First-principles data

As2S2O in C2 / r2SCAN+D3(BJ) (remark: doubtful: it relaxed to a cell whose proportions differ from the given one's by over 8%) / mean electron effective mass 0.50 electron masses
Ba3HfTiMnO9 in P3m1 / rMS-RPBEl (remark: doubtful) / mean electron effective mass 0.82 electron masses